{"formula": "Pb4HgS3Se2", "sg": "I4mm", "xc": "r2SCAN", "E_f [eV/atom]": -0.55}
{"formula": "chalcopyrite ZnGeAs2", "observed": "formation enthalpy = -73.2 kJ/mol", "xc": "PET-OMAD-S (machine-learned potential)", "E_f [eV/atom]": -0.13}